First-principles data

DFT-PBEsol predicts that the (110) surface of Nb2CrMn [Fm-3m] (10.8 Å film) has a computed band gap of 0.00 eV. DFT-HSE06 gives the (110) surface of Hf5MnFe4 [P4/mmm] (6.6 Å film) a density of states N(E) averaged over approximately EF ± 0.2 eV of 0.444 states/eV per atom, a spin polarisation near the Fermi level of -3.64 % and a largest single-site spin moment (m_max) of 3.924 μ_B.